{"compound": "9R Li", "method": "DFT-r2SCAN", "total magnetic moment per atom [Bohr magnetons per atom]": 0.00}
{"compound": "Ca3TeO6", "space_group": "P21/c", "method": "DFT-HSE06", "total magnetic moment per atom [Bohr magnetons per atom]": 0.00}
{"compound": "Ho5Tl2Sb2", "space_group": "Cmce, #64", "method": "DFT-PBEsol", "remark": "4f moments left out", "total magnetic moment per atom [Bohr magnetons per atom]": 0.00}
{"compound": "Bi2SbTe3", "space_group": "P-3m1, #164", "method": "HSE06+D3", "total magnetic moment per atom [Bohr magnetons per atom]": 0.00}
{"compound": "AgCd2GaTe4", "space_group": "I-42m, #121", "method": "HSE06+D3", "total magnetic moment per atom [Bohr magnetons per atom]": 0.00}
{"compound": "AgPtSbS3", "space_group": "P212121, #19", "method": "r2SCAN+rVV10", "total magnetic moment per atom [Bohr magnetons per atom]": 0.00}
{"compound": "FeNbO4", "space_group": "C2/m, #12", "method": "DFT-r2SCAN", "total magnetic moment per atom [Bohr magnetons per atom]": 0.00}
{"compound": "Zn2Ge2SbAs3", "space_group": "C2", "method": "DFT-HSE06", "total magnetic moment per atom [Bohr magnetons per atom]": 0.00}
{"compound": "K2CrOF5", "space_group": "Cmcm, #63", "method": "r2SCAN+U", "remark": "the magnetic order is undecided", "total magnetic moment per atom [Bohr magnetons per atom]": 0.00}
{"compound": "PbY2O2", "space_group": "I4/mmm, #139", "method": "r2SCAN+rVV10", "total magnetic moment per atom [Bohr magnetons per atom]": 0.00}
{"compound": "TiNb3O6", "space_group": "R-3, #148", "method": "DFT-HSE06", "total magnetic moment per atom [Bohr magnetons per atom]": 0.00}
{"compound": "SrRh4Sb2", "space_group": "I4/mcm, #140", "method": "r2SCAN+rVV10", "total magnetic moment per atom [Bohr magnetons per atom]": 0.18}
{"compound": "Mn3TeO6", "space_group": "R-3", "method": "DFT-r2SCAN", "total magnetic moment per atom [Bohr magnetons per atom]": 0.00}
{"compound": "NaAgPdSe2", "space_group": "C2/m, #12", "method": "r2SCAN+rVV10", "total magnetic moment per atom [Bohr magnetons per atom]": 0.00}
{"compound": "Ba3ZnTiWO9", "space_group": "P63mc, #186", "method": "r2SCANh", "total magnetic moment per atom [Bohr magnetons per atom]": 0.00}
{"compound": "Mn3Sn2", "space_group": "Pnma, #62", "method": "DFT-r2SCAN", "remark": "the magnetic order is undecided", "total magnetic moment per atom [Bohr magnetons per atom]": 2.13}
{"compound": "BiTi8O7", "space_group": "Cmmm, #65", "method": "DFT-r2SCAN", "remark": "the magnetic order is undecided", "total magnetic moment per atom [Bohr magnetons per atom]": 0.06}
{"compound": "MgZr2Ag", "space_group": "P4mm, #99", "method": "DFT-r2SCAN", "total magnetic moment per atom [Bohr magnetons per atom]": 0.00}
{"compound": "CaNiP2O7", "space_group": "P-1, #2", "method": "r2SCAN+U", "total magnetic moment per atom [Bohr magnetons per atom]": 0.00}
{"compound": "WPt12", "space_group": "Im-3, #204", "method": "DFT-r2SCAN", "total magnetic moment per atom [Bohr magnetons per atom]": 0.00}
{"compound": "TiNbO4", "space_group": "Cmmm", "method": "DFT-PBEsol", "total magnetic moment per atom [Bohr magnetons per atom]": 0.00}
{"compound": "Al4GeO8", "space_group": "C2/m, #12", "method": "DFT-HSE06", "total magnetic moment per atom [Bohr magnetons per atom]": 0.00}
{"compound": "AgZn2InS4", "space_group": "I-4, #82", "method": "DFT-HSE06", "total magnetic moment per atom [Bohr magnetons per atom]": 0.00}
{"compound": "Ba2CuSn3", "space_group": "Fmmm, #69", "method": "r2SCAN+rVV10", "total magnetic moment per atom [Bohr magnetons per atom]": 0.00}